We ran DFT (PBEsol) on the neutral Ru vacancy (site 2 of 2) in Ru₂Ni₃CuAl₆ (P4mm, #99) (48-atom cell) and found that its density of states within about 0.4 eV of the Fermi energy is 0.402 states/eV per atom.
When NaTl₃Br₄ (Cmmm, #65) is calculated with DFT-LDA, the calculated maximum gap around the Fermi energy is 1.854 eV and the calculated occupied-unoccupied gap is 1.854 eV.
We ran rVV10 on Br substituting for S (site 2 of 2) in SeS (P212121) (1 in 16) and found that its substitutional energy is 0.40 eV.
We ran PBEsol+SOC on AgCuF₆ (R3̄, #148) (remark: doubtful: the run may have ended in a false, metastable or unconverged electronic or spin state) and found that its largest on-site spin moment is 0.001 μB.
When Sc₄Ru₃Fe (I4/mmm, #139) is calculated with r2SCAN meta-GGA, the a-axis length is 4.594 Å, the c-axis length is 12.53 Å, the calculated density is 6.768 g/cm³, the average nearest-neighbor distance is 2.749 Å and the minimum nearest-neighbour distance is 2.735 Å.
When a neutral Cu-on-Mg antisite in MgLa₂Cu₃Zn₄ (P4̄m2, #115) (40-atom cell) is calculated with r2SCAN meta-GGA, the mean outward relaxation of the nearest neighbours around the defect is -0.092 Å and the maximum displacement of a host atom from its unrelaxed position is 0.197 Å.
When a (110) film of MgY2Sc (about 7 Å thick, with Ag for the outermost Mg) is calculated with DFT-LDA, the work function Φ is 3.16 eV.
When N on the O site in HHgOF (P2₁2₁2₁, #19) (1 in 8) is calculated with rVV10, the net spin magnetisation per cell is 1 μB and the largest on-site spin moment is 0.174 μB.